Calculated properties

Formula & System & Functional & Remark & Result \\
\hline
m-HfO$_2$($\bar{1}$11) with surface hydroxyls present as bridging OH (2.3 nm⁻²) and terminal OH (2.3 nm⁻²) & HfCl4 adsorbed on a full inhibitor layer of butanethiol (bound by BuSH + OH* → C4H9S* + H2O; 3.8 per nm²), 1.31 nm² cell & transition-state theory on HSE06-D3(BJ)//r²SCAN+rVV10 & not checked against measurements; it binds more strongly between the inhibitors; rates may be too high at low temperature; with estimated vibrations & Arrhenius activation energy of molecular desorption at 250 °C 1.24 eV; decadic logarithm of the molecular desorption rate constant in s⁻¹ at 150 °C 3.6; decadic logarithm of the molecular desorption rate constant in s⁻¹ at 250 °C 6.5; decadic logarithm of the molecular desorption rate constant in s⁻¹ at 350 °C 8.4 \\
clean W(110) & reaction MoCl5 → MoCl4* + Cl* at a full inhibitor layer of phenylphosphonic acid (bound by PhPO3H2 → PC6H6O3* + ½ H2; 2.0 per nm²), 1.48 nm² cell & r²SCAN+rVV10 & not checked against measurements; from a constrained structure, not a true saddle & TS energy relative to separated reactants -0.27 eV; change in transition-state energy on inhibition, inhibited minus uninhibited, most favourable site on each surface 6.49 eV \\
amorphous Al2O3 with 7.2 OH per nm² & reaction O-[C4H12NSi]* + WF6 → O-WF5* + [C4H12NSi]F at a full inhibitor layer of bis(dimethylamino)dimethylsilane (bound by SiMe2(NMe2)2 + H* → SiC4H12N* + C2H7N; 1.8 per nm²), 1.11 nm² cell, gas at 10 Pa & transition-state theory on rev-vdW-DF2//r²SCAN+rVV10 & not checked against measurements; an unconfirmed saddle; one patch of a glass that a learned potential made; the slab has a lower form; with estimated vibrations & log10 of the net rate per site in s⁻¹ at 400 °C, ignoring competing reactions -9.8; log10 of the net rate per site in s⁻¹ at 550 °C, ignoring competing reactions -8.1 \\
amorphous SiO$_2$ surface with an OH density of 4.1 nm⁻² & reaction O-H* + Ru(EtCp)2 → O-Ru(EtCp)* + EtCpH (Ru(EtCp)2 = bis(ethylcyclopentadienyl)ruthenium) at a full inhibitor layer of benzoic acid (bound by PhCOOH + OH* → C7H5O2* + H2O; 3.4 per nm²), 1.45 nm² cell, gas at 10 Pa & transition-state theory on rev-vdW-DF2//r²SCAN+rVV10 & not checked against measurements; from a constrained structure, not a true saddle; one patch of a glass that a learned potential made; the final products' energy is unknown; the slab has a lower form; with estimated vibrations & log10 of the net rate per site in s⁻¹ at 150 °C, ignoring competing reactions -79.1; log10 of the net rate per site in s⁻¹ at 250 °C, ignoring competing reactions -64.6; log10 of the net rate per site in s⁻¹ at 350 °C, ignoring competing reactions -54.8 \\
clean TiN(100) & reaction [CH3O]* + Mo(CO)6 → [CH3O]Mo(CO)5* + CO at a full inhibitor layer of trimethoxy(propyl)silane (bound by Si(nPr)(OMe)3 → SiC5H13O2* + CH3O*; 1.7 per nm²), less one molecule per cell,, 1.78 nm² cell, gas at 10 Pa & transition-state theory on optB88-vdW//r²SCAN+rVV10 & not checked against measurements; an upper limit; other bonds change too; with estimated vibrations & log10 of the net rate per site in s⁻¹ at 150 °C, ignoring competing reactions 4.2; log10 of the net rate per site in s⁻¹ at 250 °C, ignoring competing reactions 4.1; log10 of the net rate per site in s⁻¹ at 350 °C, ignoring competing reactions 4.1 \\
clean Ru(0001) & reaction [C5H14NSi]* + Hf(MeCp)2Me2 → Me* + [C5H14NSi]Hf(MeCp)2Me* (Hf(MeCp)2Me2 = dimethylbis(methylcyclopentadienyl)hafnium) at a full inhibitor layer of (dimethylamino)trimethylsilane (bound by SiMe3(NMe2) → SiC5H14N* + ½ H2; 1.9 per nm²), 1.57 nm² cell, gas at 10 Pa & transition-state theory on optB88-vdW//r²SCAN+rVV10 & not checked against measurements; from a constrained structure, not a true saddle; the top may be a constrained point on the way into the layer; with estimated vibrations & log10 of the surface reaction rate constant relative to the adsorbed state, k in s⁻¹, T = 250 °C 3.9 \\
hydroxylated hexagonal La$_2$O$_3$(0001) slab with a surface OH concentration of 10.0 nm⁻² & MoO2Cl2 adsorbed on a full inhibitor layer of butanethiol (bound by BuSH + OH* → C4H9S* + H2O; 5.8 per nm²), 1.20 nm² cell, gas at 10 Pa & transition-state theory on HSE06-D3(BJ)//r²SCAN+rVV10 & not checked against measurements; the slab has a lower form; the surface has many forms, and lower ones may exist; with estimated vibrations & log10 of the equilibrium fractional coverage by the intact molecule at 400 °C, ignoring reactions -10.8 \\
clean Mo(110) & MoCl5 adsorbed on a full inhibitor layer of pinacolborane (bound by HBpin → BC6H12O2* + ½ H2; 2.6 per nm²), 1.54 nm² cell & transition-state theory on rev-vdW-DF2//r²SCAN+rVV10 & not checked against measurements; each molecule is taken to wait as the bound ion; the adsorbed precursor is ionized, so this holds only at about one per cell; with estimated vibrations & decadic logarithm of the molecular desorption rate constant in s⁻¹ at 250 °C 0.5 \\
Cu(100), with half a layer of Cl in fourfold hollows (c(2×2)) & reaction MoO2Cl2 → MoO2Cl2 (which only trades Cl with the surface, and is left with no bond to it), 1.01 nm² cell & r²SCAN+rVV10 & the saddle may be that of another motion & atoms-in-molecules (AIM) charge of the reacting Cu atom at the transition state 0.25 e; atoms-in-molecules (AIM) charge of the reacting Mo atom at the transition state 2.45 e \\
native-oxide model for ruthenium consisting of a disordered RuO$_2$ layer on Ru(0001) with 3.8 OH per square nanometre & reaction [C4H9S]* + Hf(NMe2)4 → NMe2* + [C4H9S]Hf(NMe2)3 (Hf(NMe2)4 = tetrakis(dimethylamido)hafnium) at a full inhibitor layer of butanethiol (bound by BuSH + OH* → C4H9S* + H2O; 3.8 per nm²), 1.57 nm² cell, gas at 10 Pa & transition-state theory on rev-vdW-DF2//r²SCAN+rVV10 & not checked against measurements; from a constrained structure, not a true saddle; its electronic state is in doubt; one patch of a glass that a learned potential made; with estimated vibrations & k$_B$ T² d ln k/dT for the reaction from the adsorbed state at 250 °C 1.73 eV; log10 of the surface reaction rate constant relative to the adsorbed state, k in s⁻¹, T = 250 °C -6.7; decadic logarithm of the reaction probability per incident molecule at 250 °C -19.8 \\